the reaction SiHCl3* → SiHCl2* + Cl* on Rh(100) was studied in r2SCAN+rVV10//rev-vdW-DF2 (remark: the same calculation in rev-vdW-DF2 missed its lab check; it probably has a faster way to split; further bonds break past the saddle), where its barrier height from the adsorbed reactant to the transition state equals 0.08 eV and its E_TS relative to the gas-phase reactant equals -0.79 eV.
Within hybrid DFT (HSE06), O vacancy close to the GaN(1-100)/SiO₂ interface (site in the amorphous SiO₂ film, 5.4 Å off interface 1, CN = 2 (Si)) (remark: one site in one model; this method missed its lab check; includes rebonding) is found to have a ΔQ between the relaxed geometries of charge states +2 and 0 of 9.6 amu^½ Å.
An O atom (bonded to 1 In and 2 Ga; 3.01 Å from the defect) at an O vacancy (charge +2; the missing O was bonded to 4 In; nearest metals In at 2.2 Å, In at 2.4 Å, In at 2.6 Å, Ga at 2.7 Å and In at 2.8 Å) in amorphous In-Ga-Zn oxide (In:Ga:Zn = 2:3:1) was studied in DFT (r2SCAN) (remark: such values missed their lab check; a learned potential made the glass), where its oxygen-17 quadrupolar coupling C_Q equals 5.55 MHz and its quadrupolar asymmetry parameter η_Q equals 0.26.
Within r2SCAN-D4//ωB97X-D3(BJ), the gas-phase ion-pair formation e⁻ + As(OH)(OiPr)2 → As(OiPr)2⁺ + OH⁻ + e⁻ (remark: not checked against measurements) is found to have a reaction threshold energy from thermochemistry at 0 K of 8.70 eV.
Within HSE06 on r2SCAN geometries, an O atom (bonded to 1 Ga and 3 Zn at 1.95 to 2.11 Å) in a-Ga-Zn-O (cation ratio Ga:Zn = 1:5) (melt-quench model no. 3, without defects) (remark: such values missed their lab check; a learned potential made the glass) is found to have an oxygen-17 quadrupolar coupling C_Q of 2.03 MHz.
Within rev-vdW-DF2//r2SCAN+rVV10, the etch step CF4(g) → CF (on 3 Nb) + 3 F (each on 3 Nb) (CF4 breaking its C-F bond) on bare Nb(110) surface (simulation cell with a 1.23 nm² cross-section parallel to the surface) (remark: not checked against measurements) is found to have an activation energy from the adsorbed state of 0.84 eV, a TS energy relative to separated reactants of 0.72 eV, a transition-state energy relative to the final state, E_TS − E_FS of 7.54 eV and an overall barrier height, max(E_j − E_i) for state j after state i of 0.84 eV.
Within optB86b-vdW, AbC/BcA-stacked SnSSe over PtSe₂ (S, Sn and Se planes from the bottom up) (bottom-up stacking notation, uppercase anions, strained into a commensurate 1×1 cell) (remark: not checked against measurements) is found to have a change in electrostatic potential from the bottom vacuum to the top vacuum of 232.5 mV, an interlayer C-mode frequency (rigid-layer approximation) of 17.2 cm-1 and an out-of-plane rigid-layer mode frequency of 29.6 cm-1.
a bilayer of ZrSSe (S-Zr-Se from the bottom) on SnSe2 in AbC AcB stacking (sites lettered from the bottom, anions in capitals, strained to a common lattice) was studied in rev-vdW-DF2 (remark: not checked against measurements), where its valence band edge E_v relative to the vacuum above the top surface equals -6.078 eV and its CB edge position vs. top vacuum level equals -5.497 eV.
Within DFT (r2SCAN), an O atom (bonded to 1 In and 2 Ga; 3.53 Å from the defect) at interstitial H (charge -1; as a hydroxyl; nearest metals Ga at 2.3 Å, Zn at 2.6 Å, In at 2.7 Å, Ga at 2.8 Å and In at 2.8 Å) in amorphous phase of In-Ga-Zn-O with 3:1:2 cation stoichiometry (remark: such values missed their lab check; a learned potential made the glass; it may ionize in a larger cell; metals trap two of the electrons, and in HSE06 such forms are almost never as stable as charge +1) is found to have an oxygen-17 quadrupolar coupling C_Q of 5.07 MHz and a quadrupolar asymmetry parameter η_Q of 0.83.
A Si atom (in a molecule with no bond to the surface; bonded to N and 3 C) of intact adsorbed SiMe3(NMe2) on hydroxylated α-Al₂O₃(0001) (15.3 bridging OH/nm²) (adsorbate coverage of 0.73 per nm²) was studied in HSE06 ΔSCF on r2SCAN+rVV10 geometries (remark: not checked against measurements), where its Si 2p3/2 BE shift relative to gas-phase TMSDMA (Si bonded to N and 3 C) equals -0.59 eV.
Within DFT (r2SCAN), Cl trapped at a vacancy of Al in titanium aluminide [P4/mmm] (Cl adjacent to 4 Ti and 4 Al) (remark: run without spin, though r2SCAN would give the crystal moments; rough, from a coarse k-mesh) is found to have a trace of the relaxation volume tensor of 6.8 Å^3.
B1-phase GaN with Zn occupying 12.5% and Ge occupying 12.5% of cation sites (stress-free, Ga₃₆Zn₆Ge₆N₄₈ SQS supercell, one configuration) was studied in r2SCAN+rVV10, where its volume/cation equals 18.76 Å^3.
Within DFT (r2SCAN), Zr solute atom at the [1-10]-axis Σ3 symmetric tilt CSL boundary on the (112) plane of bcc W (W-site substitution at the loosest site, GB area per solute 0.74 nm²) (remark: this method missed its lab check) is found to have an energy of the segregated solute minus that of the solute on a substitutional site in bulk W of -0.07 eV.
Within r2SCAN ΔSCF, an O atom (neighbours Ga at 1.86 Å (which has 4 O), Zn at 2.02 Å (3 O), Zn at 2.03 Å (5 O), Zn at 2.15 Å (4 O); 2.67 Å from the defect) at an O vacancy (charge 0; the missing O was bonded to 1 Ga and 3 Zn; nearest metals Zn at 1.5 Å, Ga at 1.7 Å, Zn at 2.2 Å, Zn at 2.2 Å and Zn at 3.3 Å) in amorphous Ga-Zn oxide (Ga:Zn = 1:2) (remark: not checked against measurements; a learned potential made the glass) is found to have an O 1s core-level shift (CLS) from the mean O binding energy in the pristine film of -0.34 eV.
An ordered monolayer of the thiol C12H26S (R-SH → RS* + ½ H2, R = dodecyl) on bare ZrN(100) (3.18 molecules per nm², 1 per cell) was studied in rev-vdW-DF2, where its number of gauche dihedrals in the tail chains equals 0 per cell, its average number of bonds to the surface equals 2 per molecule and its average S–Zr bond length (molecule–surface) equals 2.75 Å.
Within DFT (r2SCAN), N substituting for As next to an As vacancy (N(As)–V(As)) in gallium arsenide (net magnetization 0 μB (q = +1), 1 μB (q = 0)) (remark: one charge is never the lowest (negative U); the carrier changes its orbital on the way; from an extrapolated curve; such barriers missed their lab check, and real ones can be far lower) is found to have a classical electron trapping barrier from configuration-coordinate potential energy curves, defect charge +1 before capture of 0.00 eV.
on Ru(10-11), the step SiH₃OC(CH₃)(CHC(CH₃)(O))(a) → acac(a) + SiH₃(a) (acac: acetylacetonate) was studied in optB88-vdW//rev-vdW-DF2 (remark: not checked against measurements; a lower, chelated state may have been missed), where its reaction energy E_rxn, non-interacting separate adsorbates equals -3.21 eV.
gaseous AlCl(OMe) (name: chloro(methoxo)aluminium) was studied in binary-encounter-Bethe (BEB) theory on Hartree-Fock orbitals with an ωB97M-V threshold (remark: this method missed its lab check), where its total electron-impact ionization cross section at the peak equals 10.1 Å².
An O atom (bonded to C and Ti, and to 2 Mo of the surface) of intact adsorbed Ti(OiPr)4 on pristine Mo(110) (adsorbate coverage of 0.65 per nm²) was studied in RPBE ΔSCF on r2SCAN+rVV10 geometries (remark: not checked against measurements), where its core-level O 1s binding-energy shift (relative to O bonded to C and Ti in gaseous Ti(OiPr)4, after adding the adsorbate-free surface's work function) equals 0.26 eV.
An In atom (in C2H6In; bonded to 2 C, and to 2 N of the surface) of the adsorbed product of the step N-H* + InMe3 → N-InMe2* + CH4 on (NH₂ + H)/Si(100)-(2×1) (one pair per dimer, all NH₂ on one side of the row) (adsorbate coverage of 0.85 per nm²) was studied in HSE06 ΔSCF on r2SCAN+rVV10 geometries (remark: not checked against measurements; the product may have lower forms), where its binding-energy shift ΔE_B of the In 3d5/2 peak from In with 3 C neighbours in trimethylindium vapour equals -2.06 eV.
An In atom (with a share of the trapped electrons; neighbours O at 2.13, 2.14, 2.22 and 2.25 Å; H at 2.33 Å; nearest metal Ga at 2.62 Å; 1.63 Å from the defect) at an O vacancy holding one H (charge -1; as H on metal; the missing O was bonded to 2 In and 1 Ga; nearest metals In at 1.6 Å, Ga at 1.8 Å, In at 2.5 Å, Ga at 3.1 Å and Ga at 3.3 Å) in a-In-Ga-O (cation ratio In:Ga = 1:2) was studied in LAK ΔSCF on r2SCAN geometries (remark: not checked against measurements; a learned potential made the glass; metals trap two of the electrons, and in HSE06 such forms are almost never as stable as charge +1; without the cell's charged background, about 0.2 eV higher per unit of positive charge), where its In 3d core-level shift (CLS) from the mean In binding energy in the pristine film equals -0.56 eV.
CF2 adsorbed on InP(100)-(2×2), ending in P dimers with one H each (coverage 0.72 per nm², reacted: its C on 2 P, inserted into a surface bond, and in the surface 1 P-P bond opened) was studied in ωB97M-V//r2SCAN+rVV10 (remark: not checked against measurements; other products may be lower), where its adsorption energy of the reacted state relative to the gas-phase molecule (negative if exothermic) equals -2.12 eV.
The band of the bend of OH bonded to Si (mixed with the Si-O stretch of OH bonded to Si; bend of OH bonded to Hf and Si; the higher in wavenumber of 2 such; one mode per cell) at the reacting site after the step Hf-O-H* + AlMe3 → Hf-O-AlMe2* + CH4 (earlier: HfCl4 binds at O-H and loses Cl as HCl, then H2O replaces the grafted group's Cl with OH, releasing HCl (three times)) on OH-terminated α-cristobalite SiO₂(101) with 4.9 single Si-OH groups per nm² (cell covering 1.6 square nanometres) was studied in rev-vdW-DF2 (remark: such values missed their lab check in r2SCAN+rVV10; the product may have lower forms), where its harm. freq. equals 999 cm-1.
Within HSE06 on r2SCAN+rVV10 geometries, polar orthorhombic (Pca21) HfO2 with Y on 9.38% of the cation sites and V on 9.38% of the cation sites (stress-free, one quasi-random Hf26Y3V3O64 cell, uniform polarization reversal with oxygen crossing the cation planes, through Pbcm) is found to have a calculated electronic band gap (at the transition state) of 3.2 eV.